Calculated properties

| Compound | Case | Theory | Remark | eff. screening length [Å] |
|---|---|---|---|---|
| short-circuited Fe(001)/PbTiO₃(001)/Fe(001) capacitor with a tetragonal P4mm film | 17 cation layers, PbO-terminated, bcc Fe strained to match the film, abrupt interfaces, single domain | r2SCAN+rVV10 | this method missed its lab check; carriers spilled into the film in r2SCAN+rVV10, so barriers and fields reflect a pinned band edge, not the interface; includes any change in the interface's bonding | 0.034 |